Within DD-RSH-CAM, the Pd interstitial (Pdᵢ) in hafnium oxide [#29] is found to have a Pd–O nearest-neighbour bond length for charge +4 of 1.92 Å, a Pd–O nearest-neighbour bond length for charge +2 of 1.93 Å, a Pd–O nearest-neighbour bond length for charge +1 of 2.03 Å, a Pd–O nearest-neighbour bond length for charge 0 of 2.16 Å, a Pd–O nearest-neighbour bond length for charge -2 of 2.30 Å and a Pd–O nearest-neighbour bond length for charge -3 of 2.31 Å.